{"compound": "Au4PtNiCd6", "space_group": "#139", "method": "MS0", "remark": "doubtful: it includes the strain energy of another functional's geometry", "energy relative to the composition-weighted average of Cd3PtAu2 and Cd3NiAu2 in their P4/mmm forms [meV per atom]": -4.643}